Computed values

Task: estimate the RPBE on rev-vdW-DF2 geometries result for one Y atom on free-standing monolayer 1H-TaS2 with one Ta vacancy (remark: the same calculation in r2SCAN+rVV10 missed its lab check).
Answer: binding energy at the global-minimum site with respect to the free atom, positive if bound 8.95 eV, ΔETS for atom permeation, referenced to the gas-phase atom -7.35 eV, ΔE at the most stable site, relative to an adatom on the defect-free sheet -3.08 eV and ΔETS for passing through the sheet (ref. adatom on pristine sheet) -1.48 eV

Q: What does HSE06+rVV10 on r2SCAN+rVV10 geometries give for single Cd atom on free-standing ML h-BN with an B-rich 5-7 tilt grain boundary (B-B bonds, misorientation 21.8°) (remark: the same calculation in r2SCAN+rVV10 missed its lab check)?
A: The binding energy at the global-minimum site with respect to the free atom, positive if bound is 0.20 eV, the ΔETS for atom permeation, referenced to the gas-phase atom is 7.45 eV, the ΔE at the most stable site, relative to an adatom on the defect-free sheet is -0.04 eV and the ΔETS for passing through the sheet (ref. adatom on pristine sheet) is 7.62 eV.

Task: estimate the rev-vdW-DF2 on r2SCAN+rVV10 geometries result for one Au atom on defect-free freestanding single-layer 1H-MoSe2 (remark: the same calculation in r2SCAN+rVV10 missed its lab check).
Answer: binding energy at the global-minimum site with respect to the free atom, positive if bound 0.94 eV and ΔETS for atom permeation, referenced to the gas-phase atom 2.99 eV

Task: estimate the RPBE on rescaled r2SCAN geometries result for the Ti-F pair (Ti on Al's site and F off-centre on a vacant Al site) in Al (Fm-3m) (108-site supercell, 4.97 Å apart, on lattice sites 3.99 Å apart, sharing no host neighbours, F beside 3 Al) (remark: the same calculation in r2SCAN missed its lab check on indium's pairs in Cu and Ag; takes r2SCAN's k-mesh correction, which is too large for this functional; may include binding to the vacancy beside F; the interaction reaches far, so further shells and periodic images may matter; may not be converged with the k-mesh).
Answer: binding energy Eb (positive values indicate an attractive interaction) 0.106 eV

Q: What does HSE06+rVV10 on r2SCAN+rVV10 geometries give for Re (single atom) / free-standing pristine 1L InSe (remark: the same calculation in r2SCAN+rVV10 missed its lab check; a second code binds it more weakly)?
A: The binding energy at the global-minimum site with respect to the free atom, positive if bound is 3.59 eV.

Task: estimate the DFT (r2SCAN) result for the substitutional-interstitial Ni-O pair (Ni on the Cu site) in cubic copper (Fm-3m) (108-site supercell, 4.03 Å apart, sharing 1 host neighbour, O beside 6 Cu) (remark: not checked against measurements).
Answer: binding energy Eb (positive values indicate an attractive interaction) -0.008 eV

Task: estimate the RPBE on r2SCAN+rVV10 geometries result for one Al atom on free-standing monolayer 1H-MoSe2 with two Se vacancies, one in each face and as close as they can be (remark: the same calculation in r2SCAN+rVV10 missed its lab check).
Answer: binding energy at the global-minimum site with respect to the free atom, positive if bound 1.71 eV, ΔETS for atom permeation, referenced to the gas-phase atom -0.18 eV, ΔE at the most stable site, relative to an adatom on the defect-free sheet -0.93 eV and ΔETS for passing through the sheet (ref. adatom on pristine sheet) 0.60 eV

Q: What does r2SCAN+rVV10 give for one V atom on free-standing graphene with a six-atom hole (one ring) whose 6 rim atoms are replaced by O (remark: this method missed its lab check)?
A: The binding energy at the global-minimum site with respect to the free atom, positive if bound is 3.05 eV, the ΔE at the most stable site vs. bulk V is 1.86 eV and the ΔE at the most stable site, relative to an adatom on the defect-free sheet is -1.97 eV.